Compound & Space group & Functional & Shear modulus G [GPa] & Young modulus [GPa] \\
\hline
Ba$_3$WN$_3$ & P6$_3$/m & DFT (r2SCAN) & 23 & 58 \\